At the DFT-r2SCAN level, the (1 1 2) facet of CaAl4 intermetallic in I4/mmm shows a workfunction of 3.98 eV.

According to r2SCAN+rVV10, CdClF in R-3m has a volumetric mass density of 4.93 g/cm³, an energy relative to competing phases of 4 meV per atom and a cohesion energy of 3.15 eV atom⁻¹.

At the DFT-r2SCAN level, the yttrium zirconium nitride Y3ZrN4 in C2/m shows a formation energy of -1.97 eV atom⁻¹.

According to r2SCAN+rVV10, TlSbF6 in R-3 has a mean atomic volume of 15.4 Å^3/atom.

At the DD-RSH-CAM with spin-orbit coupling level, chalcopyrite BeSiAs2 in I-42d shows a theoretical band gap Eg of 1.57 eV.

According to vdW-DF3-opt2, SiAs2Te4 in R-3m has a formation energy of 0.04 eV atom⁻¹.

At the r2SCAN+rVV10 level, HgGa4Sb4Te in Cm shows a volumetric mass density of 6.14 g/cm³, an energy relative to competing phases of 15 meV per atom and a cohesion energy of 2.85 eV atom⁻¹.

According to DFT-r2SCAN, MgZnTeSe in R3m has a r2SCAN Boltzmann-transport lattice thermal conductivity κl along the best-conducting direction at room temperature of 15.27 W/m-K and an increase in κL from natural abundance to isotopically pure at room temperature in r2SCAN of 5.36 %.